First-principles data

K2AuP [Cmcm] by r2SCAN+rVV10 → mean on site force constant (K) 31 N/m, mean on site force constant (Au) 96 N/m, mean on site force constant (P) 111 N/m
C15 SrPt2 by r2SCAN meta-GGA → mean on site force constant (Sr) 87 N/m, mean on site force constant (Pt) 140 N/m
CaMnSn [P4/nmm, #129] by r2SCAN meta-GGA → mean on site force constant (Ca) 59 N/m, mean on site force constant (Mn) 82 N/m, mean on site force constant (Sn) 102 N/m
Ca2MoO5 [C2, #5] by r2SCAN meta-GGA → mean on site force constant (Ca) 141 N/m, mean on site force constant (Mo) 723 N/m, mean on site force constant (O) 216 N/m
YAgGe [F-43m, #216] by r2SCAN meta-GGA → mean on site force constant (Y) 122 N/m, mean on site force constant (Ag) 107 N/m, mean on site force constant (Ge) 89 N/m
Sr3WO6 [R-3, #148] by r2SCAN meta-GGA → mean on site force constant (Sr) 137 N/m, mean on site force constant (W) 574 N/m, mean on site force constant (O) 185 N/m
Sr5As2OSe [Cmc21, #36] by r2SCAN+rVV10 → mean on site force constant (Sr) 84 N/m, mean on site force constant (As) 68 N/m, mean on site force constant (O) 109 N/m, mean on site force constant (Se) 83 N/m
Nb2Se9 [P-1] by r2SCAN+rVV10 → mean on site force constant (Nb) 341 N/m, mean on site force constant (Se) 134 N/m
Ni3P-type Ta3Ge by r2SCAN meta-GGA → mean on site force constant (Ta) 196 N/m, mean on site force constant (Ge) 233 N/m
kesterite Ag2ZnGeS4 [I-4] by r2SCAN meta-GGA → mean on site force constant (Ag) 45 N/m, mean on site force constant (Zn) 104 N/m, mean on site force constant (Ge) 244 N/m, mean on site force constant (S) 144 N/m
C7H7KO6S [P-1] by r2SCAN+rVV10 → mean on site force constant (K) 42 N/m, mean on site force constant (H) 240 N/m, mean on site force constant (C) 792 N/m, mean on site force constant (O) 441 N/m, mean on site force constant (S) 1173 N/m
W [Pm-3n] by r2SCAN meta-GGA → mean on site force constant (W) 283 N/m
Ga2AlN3 [Imm2, #44] by r2SCAN meta-GGA → mean on site force constant (Ga) 305 N/m, mean on site force constant (Al) 349 N/m, mean on site force constant (N) 322 N/m
ScPdGa [Pnma, #62] by r2SCAN meta-GGA → mean on site force constant (Sc) 91 N/m, mean on site force constant (Pd) 107 N/m, mean on site force constant (Ga) 119 N/m
Eu2BN2Br [R-3m, #166] by r2SCAN meta-GGA → mean on site force constant (Eu) 99 N/m, mean on site force constant (B) 545 N/m, mean on site force constant (N) 330 N/m, mean on site force constant (Br) 43 N/m
BaB2Se6 [Cmce, #64] by r2SCAN meta-GGA → mean on site force constant (Ba) 30 N/m, mean on site force constant (B) 217 N/m, mean on site force constant (Se) 149 N/m
Mn2TiS4 [Imma, #74] by r2SCAN meta-GGA → mean on site force constant (Mn) 99 N/m, mean on site force constant (Ti) 105 N/m, mean on site force constant (S) 115 N/m
MgAl2Te4 [I-42m, #121] by r2SCAN+rVV10 → mean on site force constant (Mg) 85 N/m, mean on site force constant (Al) 130 N/m, mean on site force constant (Te) 106 N/m
SrMgNi(PO4)2 [P-1] by r2SCAN+U → mean on site force constant (Sr) 106 N/m, mean on site force constant (Mg) 161 N/m, mean on site force constant (Ni) 213 N/m, mean on site force constant (P) 1009 N/m, mean on site force constant (O) 339 N/m
AuSbO3 [C2/m, #12] by r2SCAN meta-GGA → mean on site force constant (Au) 169 N/m, mean on site force constant (Sb) 555 N/m, mean on site force constant (O) 245 N/m
Rb2AgTaS4 [Fddd, #70] by r2SCAN+rVV10 → mean on site force constant (Rb) 26 N/m, mean on site force constant (Ag) 67 N/m, mean on site force constant (Ta) 446 N/m, mean on site force constant (S) 135 N/m
TlSrPS4 [Pnma, #62] by r2SCAN+rVV10 → mean on site force constant (Tl) 24 N/m, mean on site force constant (Sr) 71 N/m, mean on site force constant (P) 376 N/m, mean on site force constant (S) 137 N/m
La2AlN3 [C2/c, #15] by r2SCAN meta-GGA → mean on site force constant (La) 161 N/m, mean on site force constant (Al) 340 N/m, mean on site force constant (N) 177 N/m
B8 MgTe by r2SCAN+rVV10 → mean on site force constant (Mg) 51 N/m, mean on site force constant (Te) 82 N/m
η2-CuAl [C2/m, #12] by r2SCAN meta-GGA → mean on site force constant (Cu) 119 N/m, mean on site force constant (Al) 116 N/m
GaCrSbO6 [P42nm, #102] by r2SCAN+U → mean on site force constant (Ga) 252 N/m, mean on site force constant (Cr) 411 N/m, mean on site force constant (Sb) 531 N/m, mean on site force constant (O) 247 N/m
Sr2CuSi2O7 [P-421m] by r2SCAN meta-GGA → mean on site force constant (Sr) 99 N/m, mean on site force constant (Cu) 173 N/m, mean on site force constant (Si) 747 N/m, mean on site force constant (O) 287 N/m
Rb2(N3)I [P4/mbm, #127] by r2SCAN+rVV10 → mean on site force constant (Rb) 31 N/m, mean on site force constant (N) 673 N/m, mean on site force constant (I) 30 N/m
Ca3AlAs3 [Pnma] by r2SCAN meta-GGA → mean on site force constant (Ca) 74 N/m, mean on site force constant (Al) 128 N/m, mean on site force constant (As) 107 N/m
K3Rh(C2O4)2Cl2·4H2O [C2/m, #12] by r2SCAN meta-GGA → mean on site force constant (K) 37 N/m, mean on site force constant (Rh) 497 N/m, mean on site force constant (H) 283 N/m, mean on site force constant (C) 854 N/m, mean on site force constant (O) 476 N/m, mean on site force constant (Cl) 77 N/m
RaN2 [C2/c, #15] by r2SCAN meta-GGA → mean on site force constant (Ra) 91 N/m, mean on site force constant (N) 337 N/m
NaPrTe2 [Fd-3m, #227] by r2SCAN+rVV10 → mean on site force constant (Na) 23 N/m, mean on site force constant (Pr) 94 N/m, mean on site force constant (Te) 72 N/m